With PBEsol ΔSCF on r²SCAN+rVV10 geometries, we obtain for a Nb atom (in Cl3Nb; bonded to 3 Cl, and to 2 O of the surface) of the adsorbed product of the step O-H* + O-NbCl4* → (O)2NbCl3* + HCl (earlier: NbCl5 binds at O-H and loses Cl as HCl) on amorphous SiO2 with 4.1 OH per nm² (coverage 0.69 per nm²) (remark: not checked against measurements; one small patch, and a learned potential made the glass; the surface is metastable, as it has a lower form; the product may have lower forms; less sure, as electrons probably drifted into a level that the hole pulls down; less sure for a transition metal in a compound) a Nb 3d5/2 binding energy shift relative to Nb bonded to 5 Cl in gas-phase NbCl5 of -0.61 eV.